Computed values

amorphous multicomponent oxide with In, Ga and Zn cations in a mole ratio of 1:2:1, In atom (bonded to 4 O; to 6 O without the defect; 3.22 Å from the defect) at interstitial H (charge -1; as H on metal; nearest metals Zn at 1.6 Å, Ga at 1.8 Å, Ga at 2.6 Å, Ga at 3.2 Å and In at 3.2 Å) by r²SCAN (remark: such values missed their lab check, which had only other elements; a learned potential made the glass; usually not the lowest form at this charge; includes a lasting rearrangement of the glass) => ¹¹⁵In NMR quadrupolar coupling parameter C_Q 198 MHz, EFG tensor asymmetry 0.31
amorphous indium-gallium oxide (2:1 In:Ga), In atom (bonded to 5 O; 3.55 Å from the defect) at an O vacancy with one H 4.1 Å away (charge -1; as H on metal; the missing O was bonded to 1 In and 2 Ga; the metals nearest to the vacant site are In at 1.6 Å, In at 1.6 Å, In at 2.9 Å, In at 3.2 Å and Ga at 3.5 Å) by r²SCAN (remark: such values missed their lab check, which had only other elements; a learned potential made the glass; metals trap two of the electrons, and in HSE06 such forms are almost never as stable as charge +1) => ¹¹⁵In NMR quadrupolar coupling parameter C_Q -218 MHz, EFG tensor asymmetry 0.68
amorphous indium-gallium oxide (1:1 In:Ga), In atom (bonded to 6 O; 2.92 Å from the defect) at interstitial H (charge +1; as a hydroxyl; nearest metals Ga at 2.4 Å, Ga at 2.7 Å, In at 2.8 Å, In at 2.8 Å and In at 2.8 Å) by LAK on r2SCAN geometries (remark: such values missed their lab check, which had only other elements; a learned potential made the glass) => ¹¹⁵In NMR quadrupolar coupling parameter C_Q 253 MHz
amorphous multicomponent oxide with In, Ga and Zn cations in a mole ratio of 3:2:1, In atom (bonded to 5 O; to 6 O without the defect; 2.33 Å from the defect) at an O vacancy (charge +2; the missing O was bonded to 3 In and 1 Zn; nearest metals In at 2.3 Å, In at 2.3 Å, Zn at 2.5 Å, In at 2.5 Å and Ga at 3.4 Å) by HSE06 on r2SCAN geometries (remark: such values missed their lab check, which had only other elements; a learned potential made the glass; includes a lasting rearrangement of the glass) => ¹¹⁵In NMR quadrupolar coupling parameter C_Q 164 MHz